| Formula | Space group | Theory | Result |
|---|---|---|---|
| MgCd2Sc6Zn3 | Cmmm | PET-MAD-S 1.6 (machine-learned potential) | mean atomic volume 20.4 Å³ per atom |
| WZrSe₃Te | P3m1 | r²SCAN+rVV10 | minimum optical phonon frequency ω_min at the Γ point (imaginary modes negative) 26.45 cm^-1 |
| GaPtNiCa₂ | Imm2 | PBEsol | near-Fermi-level density of states (DOS, window half-width ≈ 0.2 eV) 0.507 states/eV per atom; Hill shear modulus 34.38 GPa; polycrystalline Young's modulus (Hill) 89.95 GPa; Poisson's ratio (Voigt–Reuss–Hill average) 0.308; speed of sound (longitudinal, polycrystalline) 4.264 km/s; S-wave velocity of the polycrystalline material 2.245 km/s |
| ordered Cd₀.₄Hg₀.₆Te | R3m | r²SCAN | mean atomic volume 35.4 Å³ per atom |